r2SCAN ΔSCF gives the selenium-hydrogen pair (Se_S–H_i) in molybdenite (MoS2) (space group P63/mmc, No. 194) (2H polytype, at the measured lattice, charge +1, atom: Se with 3 Mo at 2.53 Å and 7 S at 3.08 to 3.20 Å, part of the defect) (remark: such values missed their lab check, which had only other elements) a Se 3d core-level binding energy shift relative to substitutional Se on the S site in charge state 0 of 0.42 eV, an initial-state Se 3d binding-energy shift with respect to the Se_S defect with charge 0 of 0.45 eV and a final-state contribution to the Se 3d core-level shift relative to Se on the S site in charge state 0 of -0.03 eV.